CsCdAsO4 in Cc by r2SCAN meta-GGA → electronic contribution to the dielectric constant 2.86, frequency of the softest optical mode at the Brillouin-zone center 33 cm^-1, frequency of the highest optical mode at the Γ point (LO–TO splitting included) 898 cm^-1
double perovskite Sr2ScNbO6 in P21/c by r2SCAN meta-GGA → electronic contribution to the dielectric constant 4.51, frequency of the softest optical mode at the Brillouin-zone center 81 cm^-1, frequency of the highest optical mode at the Γ point (LO–TO splitting included) 813 cm^-1, mean wavenumber of the polar vibrational modes 171 cm^-1